Computed values

With r²SCAN, we obtain for Ni4IrPt4 (I4/mmm) an average interband dielectric loss factor ε″ over the 800–2500 nm band of 69.
With r²SCAN, we obtain for Zr3GaP (Cmcm) a volume per atom of 20 Å^3/atom.
Calculations on WFe2Ni9 (P4/mmm) with r²SCAN yield a magnitude of ms(Fe) with SOC of 3.25 Bohr magnetons.
Calculations on Ba2ScNpO6 (Fm-3m) with HSE06 yield a calculated band gap of 3.0 eV.